A (100)-oriented surface of MgMnBi2S4Br2 (space group C2/m) (12.5 Å thin film) was studied in DFT-PBEsol (remark: not the ground state), where its CBM depth below vacuum equals 3.91 eV.